Formula  Symmetry  Case  Method  Remark  Lowest antisite pair formation energy [eV]
Bi2WO6  Aea2  -  HSE06  -  1.87
Fe6 Ga1  R-3m  -  r²SCAN  -  0.05
Cd1 Cu2 Ge1 S3 Te1  Cm  -  r²SCAN  -  0.32
Si1 W1  P4/nmm  -  r²SCAN  -  3.92
Li2 Si1 Zn1  P63/mmc  -  r²SCAN  -  1.11
Cd1 Cs1 La1 Te3  Cmcm  -  r²SCAN+rVV10  -  2.05
Ac2SnTe  I41/amd  -  r²SCAN+rVV10  -  0.32
In1 Rb1 Te2  I4/mcm  elements: metals  r²SCAN  -  3.04
Ga1 O3 Si1  P43212  elements: metals  r²SCAN  -  0.06
ordered MgTe0.25Se0.75  R-3m  elements: metals  r²SCAN+rVV10  another defect is cheaper  7.27
antifluorite Mg2Ge  Fm-3m  -  r²SCAN  -  4.65
A15 V3Si  Pm-3n  -  r²SCAN  -  1.49